Formula	Space group	Method	Net moment [μB/atom]
niobium platinum antimonide Nb6PtSb	No. 200	r²SCAN	0.19
CsYPuI6	P312	r2SCAN+U	0.67
Ag3(O2)F2	No. 12	r²SCAN	0.14
Fe-Zn-Al compound FeZn2Al	No. 139	r²SCAN	0.00
ScCo	Cmcm	r²SCAN	0.00
KCu(CO3)F	No. 26	r2SCAN+U	0.00
Cu2ReCl6	R-3	r2SCAN+rVV10	0.00
manganese nickel germanide MnNiGe	No. 189	r²SCAN	1.18